DFT results

At the r2SCAN level, NbNi₁₅Sb₄ (space group C2/m) shows a volume of 12 Å³/atom.

According to r2SCAN, Y3MgN (space group Imma) has a volume of 23 Å³/atom.